First-principles data

GaAs, Te$_{As}$-Si$_{As}$ pair, charge state 0
functional: r2SCAN meta-GGA
Bader charge of As (mean over 4 atoms 5.3 Å from the defect's centre): -0.67 e
Bader charge of As (one atom 6.0 Å from the defect's centre): -0.67 e

Ge, Bi$_{Ge}$-As$_{Ge}$ pair, at the measured lattice, charge 0, atom: As with 3 Ge at 2.44 Å, part of the defect
functional: r2SCAN meta-GGA
Bader charge of As (ground state): -0.41 e

Cu (Fm-3m, #225), decohesion at a (100) layer of arsenic atoms substituting for copper, As in the uncleaved crystal, As areal density 3.92 nm⁻², i.e. 1 per 4 primitive 2D cells, uncharged cell, interlayer spacing 1.79 Å at the cut
functional: r2SCAN meta-GGA
Bader charge of As: -0.34 e
shortest As-Cu distance: 2.527 Å
expansion normal to the sheet: 0.19 Å

Ir (Fm-3m), cleavage through a sheet of As on Ir sites in the (111) plane, 3.91 As per nm² or 1 per 4 primitive cells of the plane, neutral cell, cut between atomic planes 2.22 Å apart, with As on the relaxed surface after cleaving
functional: r2SCAN meta-GGA
Bader charge of As: 0.30 e
shortest As-Ir distance: 2.459 Å
height of As above the outermost host atom: 0.64 Å